Computed values

1. Cd2HgZn3S6 (cadmium mercury zinc sulfide) (space group P3m1), Zn-site In (site 1 of 3), site fraction 1/12: SOGGA (remark: doubtful: the moment doesn't fit the electron count, so bands are partly filled on this k-mesh) net μ_spin per cell 0.555 μ_B, largest on-site spin moment 0.086 μ_B